{"compound": "ScBiO2S", "space_group": "I4mm", "method": "MACE-MPA-0+D3(BJ) (machine-learned potential)", "lowest zone-center optical phonon frequency (negative if imaginary) [cm-1]": 74.68}
{"compound": "cubic CdZnSc₄O₈", "space_group": "F-43m", "method": "MACE-MPA-0+D3(BJ) (machine-learned potential)", "lowest zone-center optical phonon frequency (negative if imaginary) [cm-1]": 112.9}
{"compound": "cubic Si₃Ge₅", "space_group": "P-43m", "system": "under biaxial strain of +1% in the (001) plane, other dimensions fixed", "method": "Tersoff (force field)", "lowest zone-center optical phonon frequency (negative if imaginary) [cm-1]": 167.9}
{"compound": "tetragonal AlH₂F", "space_group": "P4/mmm", "system": "fixed GaH₂F cell", "method": "r2SCAN meta-GGA", "remark": "doubtful: two programs disagree under PBEsol", "lowest zone-center optical phonon frequency (negative if imaginary) [cm-1]": -51.56}
{"compound": "GaAlBi2", "space_group": "P-4m2", "method": "PBE+D3(BJ)", "lowest zone-center optical phonon frequency (negative if imaginary) [cm-1]": 31.65}
{"compound": "orthorhombic WZrSiGe", "space_group": "Pmm2", "method": "PET-MAD-S 1.6 (machine-learned potential)", "remark": "doubtful: it relaxed to a cell whose proportions differ from the given one's by over 8%", "lowest zone-center optical phonon frequency (negative if imaginary) [cm-1]": 111.3}
{"compound": "orthorhombic GaAl₄Sb₅", "space_group": "Imm2", "system": "(100)-plane biaxial strain: +1.5%", "method": "DFT (PBEsol)", "lowest zone-center optical phonon frequency (negative if imaginary) [cm-1]": 48.51}
{"compound": "monoclinic Al₂PAs", "space_group": "Pm", "system": "uniaxial strain ∥ [010]: +0.8%", "method": "DFT (PBE)", "lowest zone-center optical phonon frequency (negative if imaginary) [cm-1]": 73.05, "⟨ε∞⟩": 8.814, "long-wavelength index of refraction (isotropic average)": 2.969}
{"compound": "AgAl2S4", "space_group": "I4/mmm", "method": "PET-OMat-S (machine-learned potential)", "lowest zone-center optical phonon frequency (negative if imaginary) [cm-1]": -195.4}
{"compound": "hexagonal SrAu₂", "space_group": "P6/mmm", "system": "under biaxial strain of -1.5% in the (0001) plane, other dimensions fixed", "method": "PBE+D3(BJ)", "lowest zone-center optical phonon frequency (negative if imaginary) [cm-1]": 48.62}
{"compound": "Fe3CoPdCu", "space_group": "Amm2", "method": "PET-OMat-S (machine-learned potential)", "lowest zone-center optical phonon frequency (negative if imaginary) [cm-1]": 132.9}
{"compound": "tetragonal Ga₃Al", "space_group": "I4/mmm", "system": "pressurized to 16 GPa", "method": "DFT (PBE)", "lowest zone-center optical phonon frequency (negative if imaginary) [cm-1]": 117.8}
{"compound": "tetragonal TiRuIrAl", "space_group": "P4mm", "system": "uniaxial strain ∥ [001]: -1.5%", "method": "DFT (PBEsol)", "lowest zone-center optical phonon frequency (negative if imaginary) [cm-1]": 147.1}
{"compound": "orthorhombic TaRuP₂", "space_group": "Pmm2", "method": "PET-MAD-S 1.6 (machine-learned potential)", "lowest zone-center optical phonon frequency (negative if imaginary) [cm-1]": 106.2}
{"compound": "hexagonal nickel monotelluride", "method": "vdW-DF-cx", "lowest zone-center optical phonon frequency (negative if imaginary) [cm-1]": 101.3}
{"compound": "tetragonal Ge₂ZrSnO₆", "space_group": "P4/mmm", "method": "MACE-MPA-0 (machine-learned potential)", "lowest zone-center optical phonon frequency (negative if imaginary) [cm-1]": -261.2}